First-principles data

| Crystal | Case | Theory | Remark | Intrinsic-atomic-orbital (IAO) charge of O (ground state) [e] |
|---|---|---|---|---|
| monoclinic HfO2(001)/amorphous SiO2 stack | O atom (bonded to 4 Hf at 2.10 to 2.24 Å; 3.1 Å from the defect's centre; 2.6 Å into the monoclinic HfO2 from the interface) at an O vacancy (charge +2; 0.8 Å into the monoclinic HfO2 from the interface) in a stack | HSE06 hybrid DFT | one small model of the interface | -0.79 |